Calculated properties

With HSE06, we obtain for a neutral vacancy on the Bi sublattice (V_Bi) in cubic AgInBi (F-43m) (24-atom simulation cell, with respect to the elemental phases) (remark: doubtful: it includes the strain energy of another functional's geometry) a defect formation energy of 0.46 eV.
Calculations on Sr at the Rb position (Sr_Rb) in tetragonal RbCuO (I4/mmm) (1 of 12 replaced) with WC (remark: doubtful) yield a net spin magnetisation per cell of 0.121 μB and a maximum spin magnetic moment on a single atom of 0.017 μB.
With HSE06, we obtain for Ni at the Ag position (Ni_Ag) in tetragonal AgCuCdGeSe₄ (I-4) (1 of 4 replaced) a calculated widest band gap in the vicinity of the Fermi level of 0.613 eV, a calculated ε(lowest unoccupied) − ε(highest occupied) of 0.613 eV, a net spin magnetisation per cell of 1 μB and a maximum spin magnetic moment on a single atom of 0.958 μB.
With PBEsol, we obtain for Pt3Ag2Cu2 (P-1) an a-axis length of 2.753 Å, a b of 4.716 Å, a lattice parameter c of 8.187 Å, a mass density of 15.20 g cm⁻³, a mean distance to the closest neighbouring atom of 2.655 Å and a mean nearest-neighbour (NN) distance of platinum for a coordination number of 12 of 2.730 Å.